Calculated properties

V2Cu3Ni3 [Pmmm] by GAM (remark: doubtful: it includes the strain energy of another functional's geometry) → E_form 0.1 eV per atom
monoclinic InSbTe₂ [C2/m] by HSE06 (remark: doubtful: it includes the strain energy of another functional's geometry) → E_form -0.2 eV per atom
tetragonal barium magnesium nickel phosphide (BaMgNi₅P₂) [P4/mmm] by r2SCAN (remark: doubtful: it includes the strain energy of another functional's geometry) → E_form -0.6 eV per atom
rhombohedral Ni₂AuIn₄ intermetallic [R3̄m] by AM05 → E_form -0.1 eV per atom
TlCuSnTe3 [P21/m] by HSE06 (remark: doubtful: it includes the strain energy of another functional's geometry) → E_form -0.2 eV per atom
hexagonal TiPt₇ intermetallic [P6̄m2] by PET-OMat-S (machine-learned potential) → E_form -0.4 eV per atom
orthorhombic sodium thallium indium bromide (Na₂TlInBr₄) [Imma] by r2SCAN → E_form -1.4 eV per atom
cubic CdCu₄In intermetallic [F4̄3m] by r²SCAN-L (remark: doubtful: it includes the strain energy of another functional's geometry) → E_form 0.0 eV per atom